Computed values

We ran LDA on SnGe3Si2N8 (Pm) (+1.5% biaxial strain in the (001) plane, other dimensions held) and found that its avg. NN distance r_NN is 1.797 angstrom, its d_min(Si–first shell) is 1.746 angstrom and its largest Si–ligand distance in the first coordination shell is 1.835 angstrom.
We ran PBE on CoNiO2 (R-3m) (-3.6% biaxial strain in the (0001) plane, other dimensions held) and found that its avg. NN distance r_NN is 2.046 angstrom, its d_min(Co–first shell) is 2.070 angstrom and its largest Co–ligand distance in the first coordination shell is 2.070 angstrom.
We ran PBE on a nanosheet of Mg2SnBr6 (-3% biaxial strain in its plane) and found that its avg. NN distance r_NN is 2.716 angstrom, its thickness d from the bottommost to the topmost atom is 3.441 angstrom, its d_min(Br–first shell) is 2.671 angstrom and its largest Br–ligand distance in the first coordination shell is 2.973 angstrom.
When Cs2SnCdBr3Cl3 (Pmmm) (on the lattice of Cs2SnGeBr3Cl3) is calculated with PBEsol, the avg. NN distance r_NN is 2.916 angstrom and the avg. NN distance at the Cd site (6 neighbors) is 2.713 angstrom.
When B2 LuAu (on the lattice of YAu) is calculated with PBEsol, the avg. NN distance r_NN is 3.074 angstrom and the avg. NN distance at the Lu site (8 neighbors) is 3.074 angstrom.
When PbSrHf2O6 (Pmm2) (+1.5% shear strain between [010] and [100]) is calculated with PBE, the avg. NN distance r_NN is 2.166 angstrom, the d_min(Pb–first shell) is 2.538 angstrom and the largest Pb–ligand distance in the first coordination shell is 2.571 angstrom.
We ran PBEsol on MgZnO2 (Pmc21) (+2% uniaxial strain along [100], other dimensions held) and found that its avg. NN distance r_NN is 1.982 angstrom, its d_min(O–first shell) is 1.978 angstrom and its largest O–ligand distance in the first coordination shell is 1.997 angstrom.
We ran PBEsol on ScBi2FeO6 (C2/m) (on the lattice of RuBi2FeO6) and found that its avg. NN distance r_NN is 1.983 angstrom and its avg. NN distance at the Sc site (6 neighbors) is 2.005 angstrom.
We ran PBE on YN (Fm-3m) (on the lattice of ScN) and found that its avg. NN distance r_NN is 2.259 angstrom and its avg. NN distance at the Y site (6 neighbors) is 2.259 angstrom.
We ran PBEsol on In2Ga2Se3Te (Fmm2) (+1.8% shear strain between [010] and [001]) and found that its avg. NN distance r_NN is 2.657 angstrom, its d_min(Te–first shell) is 2.638 angstrom and its largest Te–ligand distance in the first coordination shell is 2.638 angstrom.
We ran r2SCAN on SrSe (Fm-3m) (on the lattice of SrTe) and found that its avg. NN distance r_NN is 3.356 angstrom and its avg. NN distance at the Se site (6 neighbors) is 3.356 angstrom.
We ran PBE on a nanosheet of WSTe and found that its avg. NN distance r_NN is 2.538 angstrom, its thickness d from the bottommost to the topmost atom is 3.394 angstrom, its a-axis lattice constant is 3.366 angstrom and its avg. NN distance at the W site (6 neighbors) is 2.585 angstrom.
We ran PBEsol on 2H delafossite CuInO2 (+1.6% biaxial strain in the (11-20) plane, other dimensions held) and found that its avg. NN distance r_NN is 1.938 angstrom, its d_min(In–first shell) is 2.204 angstrom and its largest In–ligand distance in the first coordination shell is 2.219 angstrom.
We ran r2SCAN on MoPAs (Cm) (+2.4% uniaxial strain along [100], other dimensions held) and found that its avg. NN distance r_NN is 2.481 angstrom, its d_min(Mo–first shell) is 2.490 angstrom and its largest Mo–ligand distance in the first coordination shell is 3.247 angstrom.
We ran PBE on Ti3Si3N8 (R-3m) (on the lattice of Ge3Si3N8) and found that its avg. NN distance r_NN is 1.897 angstrom and its avg. 1NN shell distance (Ti site) is 1.945 angstrom.
We ran PBEsol on FePt3B4 (Cm) (on the lattice of FeNi3B4) and found that its avg. NN distance r_NN is 1.904 angstrom and its avg. NN distance at the Pt site (7 neighbors) is 2.147 angstrom.
When Na2Li3F5 (I4/mmm) (+3% biaxial strain in the (001) plane, other dimensions held) is calculated with PBEsol, the avg. NN distance r_NN is 1.998 angstrom, the d_min(Na–first shell) is 2.214 angstrom and the largest Na–ligand distance in the first coordination shell is 2.409 angstrom.
We ran PBE on Re3MoO12 (Im-3m) (on the lattice of W3MoO12) and found that its avg. NN distance r_NN is 1.907 angstrom and its avg. NN distance at the Re site (6 neighbors) is 1.910 angstrom.
When a nanosheet of Al2InGaTeSe3 (+2% biaxial strain in its plane) is calculated with LDA, the avg. NN distance r_NN is 2.487 angstrom, the thickness d from the bottommost to the topmost atom is 5.036 angstrom, the d_min(Ga–first shell) is 2.489 angstrom and the largest Ga–ligand distance in the first coordination shell is 2.653 angstrom.
We ran PBEsol on Cs2Ge2Br3I3 (Cm) (-3.6% biaxial strain in the (001) plane, other dimensions held) and found that its avg. NN distance r_NN is 2.908 angstrom and its largest I–ligand distance in the first coordination shell is 2.792 angstrom.
We ran PBEsol on InGa4P5 (I-4m2) (on the lattice of InGa4As5) and found that its avg. NN distance r_NN is 2.475 angstrom and its avg. NN distance at the P site (4 neighbors) is 2.491 angstrom.
We ran PBEsol on CuNiAuZn (F-43m) (on the lattice of PdNiAuZn) and found that its avg. NN distance r_NN is 2.611 angstrom and its avg. NN distance at the Cu site (8 neighbors) is 2.611 angstrom.
We ran PBEsol on HfZrCN (R3m) (-2.4% biaxial strain in the (0001) plane, other dimensions held) and found that its avg. NN distance r_NN is 2.244 angstrom, its d_min(Zr–first shell) is 2.262 angstrom and its largest Zr–ligand distance in the first coordination shell is 2.281 angstrom.
We ran PBEsol on Cd4STe3 (Pm) (on the lattice of Sn4STe3) and found that its avg. NN distance r_NN is 2.697 angstrom and its avg. 1NN shell distance (Cd site) is 3.105 angstrom.
We ran PBE on Co3O4 (Fd-3m) (+1.5% uniaxial strain along [001], other dimensions held) (remark: doubtful) and found that its avg. NN distance r_NN is 1.902 angstrom, its d_min(Co–first shell) is 1.888 angstrom and its largest Co–ligand distance in the first coordination shell is 1.945 angstrom.
We ran PBEsol on a sheet of GeSSe (on the lattice of SnSSe) and found that its avg. NN distance r_NN is 2.541 angstrom, its thickness d from the bottommost to the topmost atom is 2.759 angstrom and its avg. NN distance at the Ge site (6 neighbors) is 2.553 angstrom.
We ran PBE on IrPt3 (P4/mmm) (+3.6% shear strain between [100] and [001]) and found that its avg. NN distance r_NN is 2.737 angstrom, its d_min(Pt–first shell) is 2.720 angstrom and its largest Pt–ligand distance in the first coordination shell is 2.885 angstrom.
We ran rev-vdW-DF2 on SnCdO2 (P4/nmm) (on the lattice of SnGeO2) and found that its avg. NN distance r_NN is 2.165 angstrom and its avg. NN distance at the Cd site (4 neighbors) is 2.248 angstrom.
We ran PBE on a sheet of MnSSe and found that its avg. NN distance r_NN is 2.379 angstrom, its thickness d from the bottommost to the topmost atom is 2.758 angstrom, its a-axis lattice constant is 3.402 angstrom and its avg. NN distance at the Mn site (6 neighbors) is 2.402 angstrom.
When ZrPt3Si3Ge (Pm) (+2% biaxial strain in the (001) plane, other dimensions held) is calculated with PBEsol, the avg. NN distance r_NN is 2.506 angstrom, the d_min(Zr–first shell) is 2.680 angstrom and the largest Zr–ligand distance in the first coordination shell is 3.424 angstrom.
When a sheet of WSeTe is calculated with PBEsol, the avg. NN distance r_NN is 2.631 angstrom, the thickness d from the bottommost to the topmost atom is 4.194 angstrom, the a-axis lattice constant is 3.347 angstrom, the lattice constant b is 5.954 angstrom and the avg. NN distance at the W site (8 neighbors) is 2.700 angstrom.
When Fe7Co (P2/m) (-3% uniaxial strain along [010], other dimensions held) is calculated with PBEsol, the avg. NN distance r_NN is 2.369 angstrom, the d_min(Co–first shell) is 2.370 angstrom and the largest Co–ligand distance in the first coordination shell is 2.420 angstrom.